Simulation summary

r2SCAN with HSE06 band edges run on BeHgSe₂ in Pna2₁, no. 33, fluorine at the selenium position (FSe), 4a site (0.05, 0.6, 0.67), most favorable growth conditions for the defect finished: defect formation enthalpy with the Fermi energy at midgap = 1.44 eV
r2SCAN meta-GGA run on B2 ZnMn(111) slab, outermost layer half a plane of Zn, subsurface Mn finished: tensile surface stress τ averaged over in-plane directions = 0.5 N/m
r2SCAN with HSE06 band edges run on tetragonal garnet calcium metagermanate, calcium-on-germanium antisite (CaGe), 4b position, fractional coordinates 0, 0.25, 0.62, optimal growth conditions for forming the defect (remark: further charges may be stable) finished: defect formation enthalpy with the Fermi energy at midgap = 2.14 eV
HSE06 hybrid DFT run on full-Heusler CrRu₂Ge(111) slab, outermost layer Ge, subsurface Ru, from the bulk band edges finished: ionization energy = 4.55 eV
r2SCAN meta-GGA run on Tm3Fe4Ge4 in Immm, (101) surface, ending in half a plane of Tm over Tm and Ge finished: tensile surface stress τ averaged over in-plane directions = 1.6 N/m
RPA+ on r2SCAN's orbitals run on magnesium monoxide, neutral vacant oxygen site (VO), rock-salt, neutral charge state (remark: this method missed its lab check) finished: formation energy relative to ½ O₂(g) = 7.47 eV
HSE06 hybrid DFT run on Cs₂Te₃ in Cmc2₁, no. 36, oxygen at the tellurium position (OTe), 8b (0.25, 0.33, 0.85) (remark: further charges may be stable) finished: (+2/0) CTL above the VBM = 0.22 eV, (+2/0) CTL below the CBM = 0.94 eV
r2SCAN meta-GGA run on V₄NiS₈(201̄) slab in C2/m, no. 12, outermost layer S, subsurface 2 S, S and 3 V, from the bulk band edges finished: electron affinity χ = 5.86 eV
r2SCAN meta-GGA run on VBaO₃Cl(101) slab in Pnma, no. 62, outermost layer Cl, subsurface Ba, from the bulk band edges finished: ionization energy = 7.11 eV
HSE06 hybrid DFT run on chalcopyrite AgGaS2 in I-42d, (101) surface, ending in S over Ga, from the bulk band edges finished: electron affinity χ = 4.35 eV
r2SCAN meta-GGA run on Ti₇AlN₈ in Fm3̄m, no. 225, dilute limit of S doping (remark: it replaces N) finished: enthalpy of solution at saturation = 2.62 eV, ΔV = 11.2 Å³ per solute atom
r2SCAN meta-GGA run on Ruddlesden–Popper Sn₂Ba₃O₇, neutral vacant oxygen site (VO), Wyckoff position 2b (0, 0, 0.5), in the O-rich limit finished: E_f = 4.49 eV
HSE06 hybrid DFT run on Pr₅Si₂O₁₇Se₃F in P1̄, no. 2, interstitial fluorine (Fᵢ) (remark: 4f levels left out) finished: (+1/−1) CTL above the VBM = 1.68 eV, (+1/−1) CTL below the CBM = 3.91 eV
HSE06 hybrid DFT run on Ca2P2S6 in R-3 finished: calculated band gap energy Eg of the free-standing monolayer = 3.95 eV
r2SCAN meta-GGA run on molybdenum(III) sulfide(102̄) slab in P2₁/m, no. 11, outermost layer S (out of MoS), subsurface Mo and S and, on the other side, outermost layer S, subsurface Mo (out of MoS) and S finished: average surface energy = 0.66 J/m2, directionally averaged mean tensile surface stress f = 0.2 N/m
r2SCAN meta-GGA run on ScZnAgF₆(101̄2) slab in P3̄1c, no. 163, outermost layer 2 F, subsurface 2 F and ZnSc finished: calculated electronic band gap of the surface = 2.95 eV
r2SCAN meta-GGA run on WZr₃N₆(010) slab in Cmc2₁, no. 36, outermost layer 2 N, subsurface N finished: occupied surface-state energy relative to the VBM = 0.27 eV, tensile surface stress τ averaged over in-plane directions = 1.2 N/m
r2SCAN meta-GGA run on SnMn₂S₄(201) slab in Cmmm, no. 65, outermost layer SnMn2S4, subsurface SnMn2S4 finished: Mn magnetic moment (topmost sites, within atomic spheres) = 4.22 μ_B
r2SCAN with HSE06 band edges run on Al₂GaP₃ in Cc, no. 9, phosphorus-on-aluminum antisite (PAl), 4a site at (0.5, 0.08, 0.5) finished: luminescence band width at 300 K for capture of a hole by the defect with charge +1 = 0.31 eV
r2SCAN meta-GGA run on Al₃Ta₅C(101̄1) slab in P6₃/mcm, no. 193, outermost layer half a plane of TaAl, subsurface TaAl and TaAl and, on the other side, outermost layer half a plane of TaAl, subsurface Ta₂C finished: average surface energy = 2.71 J/m2, directionally averaged mean tensile surface stress f = 2.4 N/m
r2SCAN meta-GGA run on divanadium pentoxide(110) slab in Fdd2, no. 43, outermost layer O, subsurface O and V finished: occupied surface-state energy relative to the VBM = 1.46 eV, surface LUMO depth below the bulk conduction band minimum = 0.53 eV, tensile surface stress τ averaged over in-plane directions = 1.0 N/m
r2SCAN meta-GGA run on VUCsO₆(001) slab in P2₁/c, no. 14, outermost layer O, subsurface O and U finished: surface energy = 0.61 J/m2
r2SCAN meta-GGA run on NiSnTe in Pmn21, (001) surface, ending in Ni over Sn finished: WF = 4.24 eV
r2SCAN+rVV10 with HSE06 band edges run on 1T-zirconium disulphide in P3̄m1, no. 164, nitrogen at the sulfur position (NS), optimal growth conditions for forming the defect finished: formation energy (charge +1, Fermi level at VBM) = 2.20 eV, formation energy (charge 0, Fermi level at VBM) = 2.08 eV, formation energy (charge -1, Fermi level at VBM) = 2.10 eV
DD-RSH-CAM run on C14H11LiO4 in P-1, C vacancy, site 2i at 0.01 0.29 0.78 (remark: further charges may be stable) finished: (+1/0) CTL above the VBM = 0.79 eV, (+1/0) CTL below the CBM = 5.35 eV
HSE06 hybrid DFT run on orthorhombic-I hafnium(IV) oxide(121) slab in Pbca, no. 61, outermost layer O, subsurface 4 O, from the bulk band edges finished: ionization energy = 8.29 eV
r2SCAN with HSE06 band edges run on LiNbO3-type magnesium titanium trioxide in R3c, no. 161, interstitial oxygen (Oᵢ) (remark: further charges may be stable) finished: zero-phonon line (ZPL) for hole capture at q = -2 = 2.75 eV, Franck-Condon shift dFC for capture of a hole by a center of charge -2 = 1.07 eV, average phonon energy ⟨ħω⟩ for hole trapping at a defect of charge -2 = 56 meV, Huang–Rhys factor S (lower bound, hole capture, q = -2) = 18.9, crossing-point barrier for nonradiative multiphonon hole capture by the center in charge state -2 = 0.66 eV, luminescence band maximum for radiative capture of a hole by the defect with charge -2 = 1.68 eV
r2SCAN+U run on VAlGa₂O₆(110) slab in C2/c, no. 15, outermost layer O, subsurface V, from the bulk band edges finished: ionization energy = 5.85 eV
r2SCAN with HSE06 band edges run on Nb₂Ca₄O₉ in P2₁/c, no. 14, hydrogen interstitial defect (Hᵢ), optimal growth conditions for forming the defect (remark: further charges may be stable) finished: defect formation enthalpy with the Fermi energy at midgap = 0.37 eV
r2SCAN meta-GGA run on Al₂BaGe₂(101) slab in I4/mmm, no. 139, outermost layer half a plane of Ba, subsurface Al finished: surface energy = 0.73 J/m2
r2SCAN with HSE06 band edges run on RuMg₂LiH₇ in P6₃/mmc, no. 194, ruthenium-on-magnesium antisite (RuMg), host decomposition products as atomic reservoirs (remark: further charges may be stable) finished: defect formation enthalpy with the Fermi energy at midgap = 4.32 eV
r2SCAN meta-GGA run on HgAg₂SiS₄(110) slab in I4̄2m, no. 121, outermost layer half a plane of Ag, subsurface S, from the bulk band edges finished: electron affinity χ = 5.49 eV